Q: What does DD-PBE0 on HSE06 geometries give for oxygen-site arsenic in wurtzite zinc oxide [P63mc] (charge +1, spin 1, about C1 symmetry, nucleus: Zn with 3 O at 1.93 to 1.94 Å and 1 As at 2.47 Å, 2.47 Å from the atom with the most spin)?
A: The ⁶⁷Zn electric quadrupole coupling e²qQ/h is 40.4 MHz and the net unpaired spin inside the atomic Voronoi polyhedron is 0.088 electrons.